DFT results

compound; space group; case; method; remark; ΔHf [eV/atom]; expt.
AgLaO2; I4_1/amd; -; DFT (r2SCAN); -; -2.31; -
TaNb2CuAl7; Cm; -; PET-OMAD-S (machine-learned potential); -; -0.27; -
TaNb5C2N4; C2/m; -; DFT (PBE); -; -0.91; -
TaReSe3Te; P3m1; -; MS2; doubtful: it includes the strain energy of another functional's geometry; -0.31; -
ordered Sn0.25Si0.25Ge0.5; P-4m2; -; DFT (r2SCAN); -; 0.07; -
Cs2PbSnCl6; P4/mmm; -; DFT (PBE); -; -1.54; -
CsPbClBr2; P4/mmm; -; SevenNet-l3i5 (machine-learned potential); -; -1.45; -
NaLaPI; P4/mmm; -; DFT (PBE); -; -1.24; -
Zr3Mo3Bi2; R32; -; optB86b-vdW; doubtful: it includes the strain energy of another functional's geometry; 0.03; -
baddeleyite TiO2; -; -; DFT (LDA); doubtful: it includes the strain energy of another functional's geometry; -3.44; TiO2 (phase not stated): formation enthalpy = -944 kJ/mol (298 K)
Zn3SeTe2; P3m1; -; PET-OMat-S+D3(BJ) (machine-learned potential); -; -0.46; -
Cd5S3SeTe; Imm2; -; DFT (LDA); -; -0.56; -
CoFe; P2_1/m; -; DFT (PBE); doubtful: it includes the strain energy of another functional's geometry; 0.01; -
TaPtS2Se2; C2/m; -; DFT (LDA); doubtful: it includes the strain energy of another functional's geometry; -0.61; -
VS2; Pbcn; -; AM05; doubtful: it includes the strain energy of another functional's geometry; -0.88; -
BaSnTi2O6; Amm2; -; DFT (r2SCAN); -; -2.96; -
CaZrCSe; P3m1; -; DFT (PBE); -; -0.49; -
ordered ReS1.5Se0.5; -; nanosheet; LDA+SOC; doubtful: it includes the strain energy of another functional's geometry; -0.39; -
CaPt2Cd; Fm-3m; -; DFT (r2SCAN); -; -0.59; -
Ba2NaOsO6; Fm-3m; -; DFT (PBE); -; -2.00; -
TaWS2Se2; P3m1; -; vdW-DF2; doubtful: it includes the strain energy of another functional's geometry; -0.68; -
WHfSe4; P3m1; -; DFT (LDA); doubtful: it includes the strain energy of another functional's geometry; -0.75; -
TiAlO3; P6_3/mmc; -; SCAN; doubtful: it includes the strain energy of another functional's geometry; -3.02; -
Li2BiVO6; P4/m; -; DFT (LDA); -; -1.79; -
Pb4SSeTe2; Pm; -; DFT (LDA); doubtful: it includes the strain energy of another functional's geometry; -0.40; -
Ga4PAsSb2; P3m1; -; DFT (PBE); -; -0.21; -
Ag2CoFeF7; Ima2; -; PBE+U; -; -2.07; -
BaCuSnS4; I4mm; -; SevenNet-l3i5 (machine-learned potential); -; -0.55; -
Mg2HfSiO6; Cc; -; WC; doubtful: it includes the strain energy of another functional's geometry; -2.99; -
TaReS3Se; P3m1; -; MACE-MPA-0 (machine-learned potential); doubtful: it includes the strain energy of another functional's geometry; -0.60; -
VMoO5; I4mm; -; DFT (PBEsol); doubtful: it includes the strain energy of another functional's geometry; -2.07; -
HgBe3S3Se; P3m1; -; DFT (LDA); doubtful: it includes the strain energy of another functional's geometry; -0.76; -